First-principles data

hexagonal InMn6Sb (space group P-6m2, No. 187), opposite spins on successive (0001) layers by GGA-PBE -> volume 14.0 Å³/atom